Compound	Space group	System	Theory	Remark	Result
rutile GeO2	P42/mnm	Zn on Ge's site, net spin 1 μB at charge -1 and 0 μB at charge -2	r²SCAN	from an extrapolated curve; such barriers missed their lab check, and real ones can be far lower	classical capture barrier from the configuration-coordinate curves (hole capture at charge -2) 0.00 eV
Si2N2O	Cmc21	sinoite structure, axes c < b < a, in shear on (001) along [010], other stresses relaxed	r²SCAN	-	strain energy (at 1.4% shear strain) 1.1 meV/atom; strain energy (at 3.5% shear strain) 6.6 meV/atom; strain energy (at 7% shear strain) 26.2 meV/atom; strain energy (at 10.5% shear strain) 58.1 meV/atom; strain energy (at 14% shear strain) 101.7 meV/atom; strain energy (at 17.5% shear strain) 155.3 meV/atom
hydrogen-terminated germanium (111) with one Ge-H bond per top-layer atom	-	etch step (*Ge)GeCl3 + HF(g) → *GeH + GeCl3F(g) (HF breaking the last Ge-Ge back bond), 1.25 nm² supercell	HSE06-D3(BJ)//r2SCAN+rVV10	not checked against measurements	adsorption energy before reaction (negative if bound) -0.23 eV; reaction energy (from the separated reactants to the separated products) 0.82 eV; reaction energy (from the separated reactants to the adsorbed products, before desorption) 0.47 eV; desorption energy of the gaseous product 0.36 eV
periclase (magnesium monoxide)	-	point defect Ga_Mg, charge 0, spin 1/2, about Oh symmetry, nucleus: Mg with 6 O at 2.10 to 2.11 Å, 5.16 Å from the atom with the most spin, mean of 24 alike	DD-PBE0 on HSE06 geometries	this charge is never the stable one; the isotropic part lacks core polarization	isotropic ²⁵Mg hyperfine coupling a -0.36 MHz; axial ²⁵Mg hyperfine coupling b (A∥ = a + 2b) -0.03 MHz
hydroxylated monoclinic HfO2(-111), with 2.3 terminal OH, 2.3 bridging OH and 2.3 H2O per nm²	-	reaction O-H* + InMe3 → O-InMe2* + CH4 (first ligand exchange), 1.31 nm² cell	transition-state theory on ωB97M-V//r2SCAN+rVV10	r2SCAN+rVV10 missed its lab check on barriers; other bonds change too	log10 of the rate constant of crossing the barrier in s⁻¹ (from the adsorbed state, 100 °C) 4.8; log10 of the rate constant of crossing the barrier in s⁻¹ (from the adsorbed state, 200 °C) 6.6; log10 of the rate constant of crossing the barrier in s⁻¹ (from the adsorbed state, 300 °C) 7.8; log10 of the rate constant of crossing the barrier in s⁻¹ (from the adsorbed state, 400 °C) 8.7
gas-phase dissociation CrO2(OH)(OiPr) → CrO2(OiPr) + OH	-	-	B2GP-PLYP-D3(BJ)//ωB97X-D3(BJ)	not checked against measurements; the double hybrid and the other functionals disagree; spin-contaminated	bond dissociation energy at 0 K 6.15 eV
aqueous Si–Si bond cleavage in SiHF2-SiH3 (a cluster model of silicon) by H2O with the assistance of NH3	-	associative pathway, 3 additional explicit waters, etchant concentration 1 mol/L	ωB97M-V/SMD//B3LYP-D4	this method missed its lab check	electronic energy of the reactant complex relative to the separated reactants -31.8 kJ/mol; electronic energy of the first transition state relative to the separated reactants (Si-O forms and 2 H transfers) -26.1 kJ/mol; electronic energy of the first intermediate relative to the separated reactants (adduct) -94.4 kJ/mol; electronic energy of the second transition state relative to the separated reactants (Si-Si breaks) -33.3 kJ/mol; electronic energy of the second intermediate relative to the separated reactants (with the bond broken and a new group on the center) -42.9 kJ/mol; electronic energy of the third transition state relative to the separated reactants (2 H transfers) -18.6 kJ/mol
Si-N bond breaking by OH⁻(aq) in SiBN modeled as a SiF3-NHBH2 cluster	-	3 additional explicit waters, etchant concentration 1 mol/L, associative mechanism, alternative to the lowest-energy path located	PBE0-D3(BJ)/SMD//B3LYP-D4	this method missed its lab check; ωB97M-V's Si-N barriers are far below those from measured etch rates	Gibbs energy barrier at 25 °C (largest rise from the reactants or any minimum reached first) 88.9 kJ/mol
vacancy of B beside O on N's site in free-standing monolayer h-BN	-	-	HSE06	such values missed their lab check	transition level above valence band (0/-1) 2.90 eV; transition level relative to the vacuum level (0/-1) -3.67 eV
wz-ZnS with a cation-site Mg concentration of 8.33%	-	σ = 0, Zn44Mg4S48 SQS (one configuration), homogeneous P reversal, wurtzite → h-BN-like → inverted wurtzite	LDA	-	spontaneous polarization (half the charge switched along c) 65.2 μC/cm²
product complex of the gas-phase abstraction Ni(tmeda)Cl2 + F → Ni(CH3N(CH2)CH2CH2N(CH3)CH3)Cl2 + HF	-	doublet; tmeda: tetramethylethylenediamine	ωB97X-D3(BJ)	spin-contaminated	entropy at 298 K and 1 bar relative to the separated reactants -115.3 J/(mol K); total Hirshfeld charge on the first reactant's atoms 0.25 e; net spin population on the first reactant's atoms 1.00
beta-gallia	-	point defect Au_Ga, octahedral Ga site, neutral charge state	PBEsol	-	distance from Au to O (the 5th nearest O) 2.46 Å; stretching force constant between Au and O (the 5th nearest O) 2.4 eV/Å²; distance from Au to O (the 6th nearest O) 2.50 Å; stretching force constant between Au and O (the 6th nearest O) 2.5 eV/Å²
wurtzite beryllium monoxide	P63mc	Li_Be-B_Be, most stable configuration of each charge state	HSE06	not checked against measurements	change in formation energy at a hydrostatic volume change of -1.5% (charge 0) 37 meV; change in formation energy at a hydrostatic volume change of +1.5% (charge 0) -39 meV; change in formation energy at -2% biaxial strain in the (001) plane (charge 0) 101 meV; change in formation energy at +2% biaxial strain in the (001) plane (charge 0) -129 meV; change in formation energy at -1% strain under uniaxial stress along [100] in the most favourable orientation (charge 0) 13 meV; change in formation energy at +1% strain under uniaxial stress along [100] in the most favourable orientation (charge 0) -37 meV
adsorbate-free InP(110)	-	reaction Si2H6(g) → SiH3* + SiH3* (dissociative adsorption; SiH3 goes to the In atom and SiH3 to the P atom) at two top atoms that face each other across a trough (bare In and bare P), 1.47 nm² surface cell	transition-state theory on rev-vdW-DF2//r2SCAN+rVV10	r2SCAN+rVV10 missed its lab check on barriers	log10 of the rate of crossing the barrier in s⁻¹ (from the gas at 1 Torr, per free site, 400 °C) -1.0; log10 of the rate of crossing the barrier in s⁻¹ (from the gas at 1 Torr, per free site, 550 °C) -0.5; log10 of the rate of crossing the barrier in s⁻¹ (from the gas at 1 Torr, per free site, 700 °C) -0.1; log10 of the rate constant of crossing the barrier in s⁻¹ (from the adsorbed state, 400 °C) 5.4; log10 of the rate constant of crossing the barrier in s⁻¹ (from the adsorbed state, 550 °C) 6.5; log10 of the rate constant of crossing the barrier in s⁻¹ (from the adsorbed state, 700 °C) 7.3
CH3CH2I* dissociation to C2H5* + I* on N(CH3)2/Mo(110) with 4.5 N(CH3)2 species/nm²	-	1.12 nm² surface supercell	rev-vdW-DF2	not checked against measurements; the program warned about an electronic state; the layer rearranges into a higher form than its reference, and a lower one may exist	reaction energy (each species adsorbed separately) -1.63 eV
hydroxylated wurtzite ZnO(0001), with 5.6 bridging OH per nm²	-	etch step *Zn + *OH + HF(g) + NH3(g) → *Zn-F + H2O(g) + NH3(g) (HF turning OH into H2O, with NH3 as the proton's relay), 1.08 nm² cell	r2SCAN+rVV10	not checked against measurements; a better way to the gas may need less; a higher saddle may lie on the way; a lower path may exist; the polar slab has an unscreened field; the saddle covers only a later part of the step	overall barrier (largest rise from any state to a later one, desorption included) 2.04 eV